Formula; Symmetry; Theory; Compression modulus [GPa]
BiPPb2Sn2Te4; No. 8; r2SCAN meta-GGA; 31
BHf5Si3; No. 193; r2SCAN meta-GGA; 156
Ag2BeO4Si; No. 82; r2SCAN meta-GGA; 140
CN3ScZr3; No. 221; r2SCAN meta-GGA; 245